First-principles data

WMn₂B₄ (space group Immm) (+4.5% biaxial strain in the (010) plane, other dimensions held) was studied in r2SCAN meta-GGA (remark: doubtful), where its E_strained − E_unstrained equals 63.00 meV per atom and its average in-plane stress (σxx + σyy)/2 (tensile > 0) equals 22.80 GPa.

FeNi₅ (space group Pmmm) (+1.12% shear strain between [001] and [010]) was studied in MACE-MPA-0 (machine-learned potential), where its E_strained − E_unstrained equals 0.581 meV per atom and its stress in shear equals 1.501 GPa.

Within DFT (PBEsol), monoclinic Ag₂CO₃ (-0.75% uniaxial strain along [100]) is found to have an E_strained − E_unstrained of 0.161 meV per atom and a σ (uniaxial, tension positive) of -0.299 GPa.

KNbS₃ (space group Amm2) (-3.6% uniaxial strain along [001], other dimensions held) was studied in optPBE-vdW (remark: doubtful: it relaxed to a cell whose proportions differ from the given one's by over 8%), where its E_strained − E_unstrained equals 3.791 meV per atom and its σ (uniaxial, tension positive) equals -1.231 GPa.

RbUO₃Cl (space group P2₁/m) (+2% uniaxial strain along [100]) was studied in PET-OMat-S (machine-learned potential), where its E_strained − E_unstrained equals 1.027 meV per atom and its σ (uniaxial, tension positive) equals 0.778 GPa.

ScRhCoSi₂ (space group C2) (+1% uniaxial strain along [100]) was studied in PET-OMat-S (machine-learned potential), where its E_strained − E_unstrained equals 1.090 meV per atom and its σ (uniaxial, tension positive) equals 2.323 GPa.

Within MACE-MPA-0 (machine-learned potential), In₂Ga₃P₄As (space group Cm) (+2% uniaxial strain along [100]) is found to have an E_strained − E_unstrained of 3.048 meV per atom and a σ (uniaxial, tension positive) of 2.060 GPa.

PtInSi (space group P4/nmm) (-0.75% uniaxial strain along [110]) was studied in MACE-MPA-0 (machine-learned potential), where its E_strained − E_unstrained equals 0.226 meV per atom and its σ (uniaxial, tension positive) equals -0.502 GPa.

Within DFT (PBEsol), Ba₃SrCu₄O₈ (space group Cm) (+2% biaxial strain in the (010) plane) (remark: doubtful) is found to have an E_strained − E_unstrained of 6.000 meV per atom.

Within PET-OMAD-S+D3(BJ) (machine-learned potential), Sr2GeO4 (space group Fddd) (-0.8% uniaxial strain along [100]) is found to have an E_strained − E_unstrained of 0.376 meV per atom and a σ (uniaxial, tension positive) of -0.977 GPa.

wurtzite-derived Mg₂PN₃ (+2.4% uniaxial strain along [010]) was studied in DFT (PBEsol), where its E_strained − E_unstrained equals 3.840 meV per atom and its σ (uniaxial, tension positive) equals 4.876 GPa.

Within PET-OMat-S (machine-learned potential), Co₆PtGe₄ (space group P3m1) (+1.5% biaxial strain in the (0001) plane) is found to have an E_strained − E_unstrained of 4.311 meV per atom and an average in-plane stress (σxx + σyy)/2 (tensile > 0) of 3.442 GPa.

beta-PbO2 (space group P42/mnm) (+2% biaxial strain in the (001) plane) was studied in r2SCAN meta-GGA, where its E_strained − E_unstrained equals 4.925 meV per atom and its average in-plane stress (σxx + σyy)/2 (tensile > 0) equals 3.003 GPa.

Within SevenNet-0 (machine-learned potential), Fe2B (space group I4/mcm) (+2.4% biaxial strain in the (001) plane) is found to have an E_strained − E_unstrained of 12.65 meV per atom and an average in-plane stress (σxx + σyy)/2 (tensile > 0) of 8.900 GPa.

Within r²SCAN+D3(BJ), Ti₄SnS₁₀ (space group C2/m) (+3.6% biaxial strain in the (001) plane) is found to have an E_strained − E_unstrained of 13.92 meV per atom and an average in-plane stress (σxx + σyy)/2 (tensile > 0) of 3.028 GPa.

Within PET-OMat-S (machine-learned potential), A15 Nb3Si (space group Pm-3n) (-1.2% biaxial strain in the (111) plane) is found to have an E_strained − E_unstrained of 4.128 meV per atom and an average in-plane stress (σxx + σyy)/2 (tensile > 0) of -3.364 GPa.